Computed values

According to r²SCAN+rVV10, Ba4 Cu1 Ir1 Zn2 (P-6m2, No. 187) has a nearest neighbours (Cu–Zn) of 2.57 Å, a nearest neighbours (Ir–Zn) of 2.57 Å, a nearest neighbours (Ba–Ir) of 3.30 Å and a nearest neighbours (Ba–Zn) of 3.30 Å. According to DFT-r2SCAN, Hf2Mn7 (C2/m) has a nearest neighbours (Mn–Mn) of 2.47 Å and a nearest neighbours (Hf–Mn) of 2.91 Å. At the DFT-r2SCAN level, Bi1 In2 O8 Ru1 (Cmmm, No. 65) shows a nearest neighbours (Ru–O) of 1.88 Å, a nearest neighbours (Bi–O) of 2.07 Å and a nearest neighbours (In–O) of 2.11 Å. At the DFT-r2SCAN level, Sc4PdAg2Ga (R-3m) shows a nearest neighbours (Sc–Pd) of 2.87 Å, a nearest neighbours (Sc–Ag) of 2.89 Å and a nearest neighbours (Sc–Ga) of 2.93 Å. According to DFT-r2SCAN, As1 Fe1 Mn1 (P-62m, No. 189) has a nearest neighbours (Fe–As) of 2.41 Å and a nearest neighbours (Mn–As) of 2.55 Å. At the DFT-r2SCAN level, Cu3 Pd4 Sb2 (C2/m, No. 12) shows a nearest neighbours (Cu–Cu) of 2.51 Å, a nearest neighbours (Pd–Cu) of 2.68 Å, a nearest neighbours (Cu–Sb) of 2.70 Å and a nearest neighbours (Pd–Sb) of 2.70 Å. At the DFT-r2SCAN level, Rb2NaPdF6 (I4/mmm) shows a nearest neighbours (Pd–F) of 1.96 Å, a nearest neighbours (Na–F) of 2.23 Å and a nearest neighbours (Rb–F) of 2.98 Å. According to DFT-r2SCAN, Ba8 Ca3 Nb5 O24 (I4/mmm, No. 139) has a nearest neighbours (Nb–O) of 1.89 Å, a nearest neighbours (Ca–O) of 2.25 Å and a nearest neighbours (Ba–O) of 2.85 Å. According to DFT-r2SCAN, C2 Hg1 O6 Rb2 (C2/m, No. 12) has a nearest neighbours (C–O) of 1.26 Å, a nearest neighbours (Hg–O) of 2.27 Å and a nearest neighbours (Rb–O) of 2.84 Å. According to r²SCAN+rVV10, Li4 Sm3 Tb1 Te8 (R-3m, No. 166) has a nearest neighbours (Li–Te) of 3.04 Å, a nearest neighbours (Tb–Te) of 3.09 Å and a nearest neighbours (Sm–Te) of 3.12 Å. At the r²SCAN+rVV10 level, (NH4)2C4O4 (P21/c, No. 14) shows a nearest neighbours (H–N) of 1.03 Å and a nearest neighbours (C–O) of 1.25 Å. According to DFT-r2SCAN, Fe8 Pt1 Ta3 (R3m, No. 160) has a nearest neighbours (Fe–Fe) of 2.38 Å, a nearest neighbours (Ta–Fe) of 2.76 Å and a nearest neighbours (Fe–Pt) of 2.81 Å.